| formula | space group | case | lab value | functional | remark | computed Eg (G0W0) [eV] |
|---|---|---|---|---|---|---|
| Sr4Sm4Ga3AlO16 | No. 2 | against: CdTe | - | G0W0 from r2SCAN | 4f levels left out | 6.33 |
| PbBi5O7(NO3)4F | No. 1 | - | - | G0W0 from r2SCAN | - | 2.73 |
| Na2(BH4)Cl | No. 125 | - | - | G0W0 from r2SCAN | - | 9.41 |
| TlGeAsO6 | P321 | - | - | G0W0 from r2SCAN | - | 2.65 |
| TlYZnS3 | No. 63 | - | - | G0W0 from r2SCAN | - | 3.72 |
| BaSr2Mg6N6 | No. 162 | - | - | G0W0 from r2SCAN | - | 3.04 |
| magnesite (MgCO3) | - | - | - | G0W0 from r2SCAN | - | 9.16 |
| Sn(SeO4)F2 | No. 85 | - | - | G0W0 from r2SCAN | - | 7.08 |
| Rb2CaHfO4 | No. 57 | - | - | G0W0 from r2SCAN | - | 6.48 |
| Rb7InTe4 | R-3m | - | - | G0W0 from r2SCAN | - | 2.96 |
| As2Te2Se | No. 166 | - | As2Te2Se (amorphous): optical gap 0.89 eV (optical absorption edge) | G0W0 from r2SCAN | - | 0.67 |
| Ba3(AsO4)2 | No. 166 | - | - | G0W0 from r2SCAN | - | 7.33 |
| YBiO4 | No. 88 | - | - | G0W0 from r2SCAN | - | 2.59 |
| Rb2LiAlAs2 | No. 72 | - | - | G0W0 from r2SCAN | - | 2.57 |
| KBa2AsO | Pnma | - | - | G0W0 from r2SCAN | - | 1.84 |
| Ga6SbIO14F2 | No. 12 | - | - | G0W0 from r2SCAN | - | 3.23 |
| TlAsO3 | No. 148 | - | - | G0W0 from r2SCAN | - | 4.38 |
| Hg2Cd3O4(OH)Cl | No. 12 | - | - | G0W0 from r2SCAN | - | 2.66 |
| Ac2GaN3 | No. 15 | - | - | G0W0 from r2SCAN | - | 2.69 |
| HgGaS2Cl | No. 29 | - | - | G0W0 from r2SCAN | - | 3.15 |
| LiHgGaF6 | No. 163 | - | - | G0W0 from r2SCAN | - | 6.53 |
| Cd3GaS4Cl | I-4 | - | - | G0W0 from r2SCAN | - | 2.83 |
| HgP2 | No. 194 | - | - | G0W0 from r2SCAN | - | 0.72 |
| Na4Si3B3O12Br | P-43n | - | - | G0W0 from r2SCAN | - | 8.84 |
| CsGaSi3P4 | No. 11 | atoms: as cut | - | G0W0 from r2SCAN | - | 2.42 |
| HgBeO2 | P-1 | - | - | G0W0 from r2SCAN | - | 2.67 |
| Tl2ReTc3O16 | No. 2 | - | - | G0W0 from r2SCAN | - | 4.00 |
| LiTlBaMgMoO4(PO4)2 | No. 147 | - | - | G0W0 from r2SCAN | - | 4.99 |
| InBrF2 | No. 141 | - | - | G0W0 from r2SCAN | - | 5.91 |
| InNbF8 | No. 2 | - | - | G0W0 from r2SCAN | - | 9.22 |
| Ga3SbO6F2 | No. 163 | - | - | G0W0 from r2SCAN | - | 5.51 |
| BaGeB2O6 | No. 87 | - | - | G0W0 from r2SCAN | - | 7.25 |